Calculated properties

GaVO4 [C2221] was studied in a fit to the RPA's screening (on r2SCAN's bands), where its inverse range of the screening equals 1.25 Å⁻¹.

The (311) surface of Pd2H3 [Fdd2, orthorhombic] was studied in DFT (r2SCAN) (remark: perhaps lowered by a distortion), where its surface energy equals 0.43 J/m2.